First-principles data

crystal; space group; case; functional; remark; result
uncovered (110) face of tungsten; -; "O atom (in C5O5W; bonded to C, and to 2 W of the surface) of the adsorbed product of the step W(CO)6 → W(CO)5* + CO*, areal coverage of 0.88 per square nanometer"; PBEsol ΔSCF on r2SCAN+rVV10 geometries; "its lab check passed, but had no case like this; the product may have lower forms"; O 1s core-electron binding energy (CEBE) from E_F on a scale anchored to one measured line 531.59 eV
Ni(111) with adsorbed CH3CH2CH2CH3; -; -; optB88-vdW//rev-vdW-DF2; the same calculation in rev-vdW-DF2 missed its lab check on binding energies; "Gibbs adsorption energy within the harmonic approximation at 200 °C and 10 Pa 0.54 eV; Gibbs adsorption energy within the harmonic approximation at 300 °C and 10 Pa 0.76 eV; Gibbs adsorption energy within the harmonic approximation at 400 °C and 10 Pa 0.98 eV"
amorphous phase of In-Ga-Zn-O with 2:1:3 cation stoichiometry; -; "Ga atom (with a share of the trapped electrons; neighbours O at 1.80, 1.88 and 1.91 Å; nearest metal In at 2.87 Å; 1.67 Å from the defect) at an O vacancy (charge 0; the missing O was bonded to 2 In, 1 Ga and 1 Zn; nearest metals Ga at 1.7 Å, In at 2.1 Å, In at 2.4 Å, Zn at 2.7 Å and Zn at 2.9 Å)"; LAK on r2SCAN geometries; "such values missed their lab check; a learned potential made the glass; it may ionize in a larger cell"; "⁷¹Ga C_Q -13.8 MHz; η (EFG) 0.47"
ZnGaInO4; No. 10; technetium at the gallium position, no cation disorder, net spin moment per supercell 2 μB in charge state +2 and 3 μB in charge state +1; HISS + one-dimensional multiphonon theory with HSE06 coupling; "a lower electronic state was found; such values missed their lab check badly, and real capture can be far faster"; hole capture cross-section σ_p at 300 K via direct multiphonon emission, defect charge q = +1 before capture 4.5e-21 cm²